Simulation summary

Task: estimate the r²SCAN on r²SCAN+rVV10 geometries result for an N atom (bonded to H, and to N of the surface; accepting 2 H bonds from N) of intact adsorbed NH on β-Si3N4(0001) with 6.0 NH2 and 6.0 NH per nm² (coverage 0.67 per nm²) (remark: at best metastable, as a reacted form is lower).
Answer: Bader charge of N (ground state) -0.84 e, Bader charge of N (with the core hole, counting its charge) -0.77 e and adsorbate's gain of Bader electrons with the core hole (which overstates the charge transfer) 0.61